We ran DFT (PBEsol) on the (010) surface plane of Hf2S3 [C2/m, No. 12] (d_slab = 15.9 Å) and found that its E_vac − EF is 4.06 eV.
We ran DFT (PBEsol) on the (11-20) surface plane of Ru2Ir2CuAl3 [R-3m, No. 166] (d_slab = 8.4 Å) and found that its E_vac − EF is 4.95 eV.
When the (100) surface of BaIrSnGe [P4/nmm] (8.4 Å film) is calculated with DFT (r2SCAN), the E_vac − EF is 2.88 eV.
When a (100) film of Sc4GeS3 (about 8 Å thick, with Y for the outermost Sc) is calculated with HSE12 (remark: doubtful: this k-mesh is coarse for a metal), the E_vac − EF is 2.82 eV.
When the (0001) surface plane of Sr3IrN3 [P63/m, No. 176] (d_slab = 7.9 Å) is calculated with DFT (PBEsol), the E_vac − EF is 2.88 eV.
We ran DFT (PBEsol) on the (110) surface plane of Ta4Nb2C5 [C2/m, No. 12] (d_slab = 4.5 Å) and found that its E_vac − EF is 3.66 eV.
When the (100) surface of Pd8Au2Te [C2/m] (13.7 Å film) is calculated with r2SCAN+SOC, the E_vac − EF is 5.08 eV.
When the (100) surface plane of SrMg6La5 [Immm, No. 71] (d_slab = 8.3 Å) is calculated with vdW-DF3-opt1, the E_vac − EF is 3.27 eV.
We ran DFT (r2SCAN) on the (11-20) surface of SrAgCu2 [R3m] (4.3 Å film) and found that its E_vac − EF is 3.68 eV.
When the (110) surface plane of ScZrZn2 [Fm-3m, No. 225] (d_slab = 4.7 Å) is calculated with DFT (r2SCAN), the E_vac − EF is 3.46 eV.
We ran hybrid DFT (HSE06) on the (010) surface plane of Au3Sb2 [Ibam, No. 72] (d_slab = 22.7 Å) and found that its E_vac − EF is 4.73 eV.
When the (11-20) surface plane of Zn3Al [R-3m, No. 166] (d_slab = 8.4 Å) is calculated with TM, the E_vac − EF is 4.31 eV.